Simulation summary

r2SCAN shifted to the HSE06 gap gives K<sub>3</sub>O<sub>13</sub>Si<sub>2</sub>Ta<sub>3</sub> (P-62m, hexagonal) an ordinary refractive index at 589 nm of 1.89 and a RI at 589 nm (along c) of 1.98. r2SCAN shifted to the HSE06 gap predicts that AgF<sub>8</sub>KTl<sub>2</sub> (Pmmm, orthorhombic) has an index of refraction for a-polarized light (589 nm) of 1.78, a n<sub>b</sub>(589 nm) of 1.76 and a RI at 589 nm (along c) of 1.77. r2SCAN+rVV10 shifted to the HSE06 gap predicts that LuMnRbTe<sub>3</sub> (Cmcm, orthorhombic) has an index of refraction for a-polarized light (589 nm) of 2.94, a n<sub>b</sub>(589 nm) of 2.58 and a RI at 589 nm (along c) of 3.00. r2SCAN+rVV10 shifted to the HSE06 gap predicts that AsBiI2Sr4 (P2/m, no. 10) has a n<sub>b</sub>(589 nm) of 2.85, a refractive index along c* at a wavelength of 589 nm of 2.85 and an index of refraction for a-polarized light (589 nm) of 3.09. r2SCAN+rVV10 shifted to the HSE06 gap predicts that Cs3NbOS3 (R3m) has an ordinary refractive index at 589 nm of 2.11 and a RI at 589 nm (along c) of 1.96. r2SCAN+rVV10 shifted to the HSE06 gap gives CsCp (C<sub>5</sub>H<sub>5</sub>Cs) (Pnma, orthorhombic) an index of refraction for a-polarized light (589 nm) of 1.73, a n<sub>b</sub>(589 nm) of 1.85 and a RI at 589 nm (along c) of 1.81. r2SCAN shifted to the HSE06 gap predicts that BaBrF<sub>5</sub>Sn<sub>2</sub> (P4/nmm, tetragonal) has an ordinary refractive index at 589 nm of 2.09 and a RI at 589 nm (along c) of 1.99. r2SCAN+rVV10 shifted to the HSE06 gap predicts that PmPuBr5 (P21/m) has a n (λ = 589 nm, E at 33° to a) of 1.92, a 589 nm refractive index for polarization 34° off the c-axis of 2.12 and a n<sub>b</sub>(589 nm) of 2.32. r2SCAN+rVV10 shifted to the HSE06 gap gives C<sub>3</sub>H<sub>10</sub>Br<sub>3</sub>NSn (P2<sub>1</sub>, monoclinic) a 589 nm refractive index for polarization 22° off the c-axis of 1.97, a n<sub>b</sub>(589 nm) of 1.99 and a n (λ = 589 nm, E at 16° to a) of 2.04. r2SCAN shifted to the HSE06 gap gives BC<sub>4</sub>KN<sub>4</sub> (I4<sub>1</sub>/a, tetragonal) an ordinary refractive index at 589 nm of 1.58 and a RI at 589 nm (along c) of 1.56. r2SCAN+rVV10 shifted to the HSE06 gap predicts that C<sub>6</sub>H<sub>8</sub>K<sub>2</sub>O<sub>8</sub> (P2<sub>1</sub>/c, monoclinic) has a n<sub>b</sub>(589 nm) of 1.56, a 589 nm refractive index for polarization 7° off the c-axis of 1.60 and a refractive index (589 nm, nearly ⊥ bc plane) of 1.66. r2SCAN shifted to the HSE06 gap predicts that Ca3SnF2 (Cmcm) has an index of refraction for a-polarized light (589 nm) of 5.84, a n<sub>b</sub>(589 nm) of 3.71 and a RI at 589 nm (along c) of 5.72.